Calculated properties

Calculations on Bi2VSbO8 (I-4) (at 20 GPa) with DD-r2SCANH yield a theoretical bandgap of 3.3 eV.

With MS2, we obtain for hexagonal Ti₃Ir₂In₃ (P6̄2m) a theoretical bandgap of 0.0 eV.

Calculations on tetragonal IrNi (P4/mmm) with PBEsol+DMFT yield a theoretical bandgap of 0.0 eV.

With DD-PBE0, we obtain for GaTeCl (P21/m) a theoretical bandgap of 2.1 eV.

With HSE, we obtain for CsKSe (P4/nmm) (on the lattice of CsKS) a theoretical bandgap of 3.3 eV.

With HSE, we obtain for trigonal TiPtS₂Te₂ (P3m1) (lattice parameters set to SnPtS₂Te₂ values) a theoretical bandgap of 0.0 eV.

Calculations on rhombohedral ordered LiMg₀.₅Cd₀.₅N (R3m) with GGA-PBEsol yield a theoretical bandgap of 0.5 eV.

In experiments on CsI (Pm-3m), the band gap is 6.2 eV. Calculations on CsCl-type CsI with GGA-PBEsol yield a theoretical bandgap of 3.9 eV.

With HSE, we obtain for tetragonal Y₂NbVO₈ (I4̄) a theoretical bandgap of 4.6 eV.

Calculations on rhombohedral Ge₉C (R3m) (-1.6% axial strain in the [0001] direction) with DFT-LDA yield a theoretical bandgap of 0.0 eV.

With HSE, we obtain for tetragonal RuAuSn₄ (P4/mmm) a theoretical bandgap of 0.0 eV.

With r²SCAN, we obtain for CsH2N (P1) a theoretical bandgap of 2.3 eV.